First-principles data

At the r2SCAN+U fit to orders, mean field level, monoclinic TiRuF8 (P21/c, no. 14) (transition: Néel) shows a molecular-field Néel point (fit to ordered spin states) of 32 K.
At the r2SCAN+rVV10 fit to orders, mean field level, KSr2GdTe4 (I4/mmm) (transition: Néel) shows a molecular-field Néel point (fit to ordered spin states) of 21 K.
At the r2SCAN+rVV10 fit to orders, mean field level, orthorhombic Sr2Mn2SbAs3 (Imm2, no. 44) (transition: Néel) shows a molecular-field Néel point (fit to ordered spin states) of 1378 K.
At the r2SCAN+rVV10 fit to orders level, tetragonal CsMn4As3 (P4/mmm, no. 123) (transition: Néel) shows a molecular-field Néel point (fit to ordered spin states) of 1084 K and a θCW (fit to energies of magnetic configurations) of -1983 K.
According to r2SCAN+U fit to orders, Rb2NaCrF5 (P4/mmm) (transition: Néel) has a molecular-field Néel point (fit to ordered spin states) of 125 K and a θCW (fit to energies of magnetic configurations) of -131 K.
According to r2SCAN+U fit to orders, mean field, Sr2NiPoO6 (P21/c) (transition: Néel) has a molecular-field Néel point (fit to ordered spin states) of 107 K.
At the r2SCAN fit to orders, mean field level, LiMn2CuP2 (P-4m2) (transition: Néel) shows a molecular-field Néel point (fit to ordered spin states) of 1426 K.
According to r2SCAN+U fit to orders, rhombohedral MnTcO3 (R3c, no. 161) (transition: Néel) has a molecular-field Néel point (fit to ordered spin states) of 657 K.
According to r2SCAN+U fit to orders, orthorhombic LaFeO3 (transition: Néel) has a molecular-field Néel point (fit to ordered spin states) of 887 K, a θCW (fit to energies of magnetic configurations) of -1019 K, a magnon band width W_mag (fit to spin configurations) of 91 meV and a magnon speed from a fit to the energies of magnetic configurations of 31.1 km/s. Experiment gives LaFeO3 (Pnma) a Curie-Weiss temperature of -2000 K (very approximate, Curie-Weiss law poorly obeyed).
According to r2SCAN+rVV10 fit to orders, mean field, rhombohedral GaCrTe3 (R3m, no. 160) (transition: Néel) has a molecular-field Néel point (fit to ordered spin states) of 391 K.
At the r2SCAN+U fit to orders, mean field level, tetragonal MnCl2 (P42/mnm, no. 136) (transition: Néel) shows a molecular-field Néel point (fit to ordered spin states) of 122 K.
At the r2SCAN+U fit to orders level, CoCrO(PO4) (C2/c) (transition: Néel) shows a molecular-field Néel point (fit to ordered spin states) of 123 K, a θCW (fit to energies of magnetic configurations) of -18 K, a magnon band width W_mag (fit to spin configurations) of 32 meV and a magnon speed from a fit to the energies of magnetic configurations of 5.2 km/s.
According to r2SCAN+U fit to orders, mean field, 4H-SrMnO3 (P63/mmc, no. 194) (transition: Néel) has a molecular-field Néel point (fit to ordered spin states) of 261 K.
At the r2SCAN+U fit to orders level, kotoite-type Ni3(BO3)2 (transition: Néel) shows a molecular-field Néel point (fit to ordered spin states) of 39 K, a θCW (fit to energies of magnetic configurations) of 2 K, a magnon band width W_mag (fit to spin configurations) of 17 meV and a magnon speed from a fit to the energies of magnetic configurations of 2.8 km/s. Measurements on Ni3(BO3)2 (Pnnm) find a Curie-Weiss temperature of -5 K (kotoite, polycrystal, magnetic susceptibility).
At the r2SCAN+rVV10 fit to orders level, α-MnTe (P63/mmc, no. 194) (transition: Néel) shows a molecular-field Néel point (fit to ordered spin states) of 553 K, a θCW (fit to energies of magnetic configurations) of -802 K, a magnon band width W_mag (fit to spin configurations) of 63 meV and a magnon speed from a fit to the energies of magnetic configurations of 31.0 km/s. When MnTe (P63/mmc) is measured, the Curie-Weiss temperature is -690 K (hexagonal, polycrystal, magnetic susceptibility).
According to r2SCAN fit to orders, orthorhombic Gd2OsO7 (Cmcm, no. 63) (transition: Néel) has a molecular-field Néel point (fit to ordered spin states) of 12 K, a θCW (fit to energies of magnetic configurations) of -16 K, a magnon band width W_mag (fit to spin configurations) of 1 meV and a magnon speed from a fit to the energies of magnetic configurations of 0.2 km/s.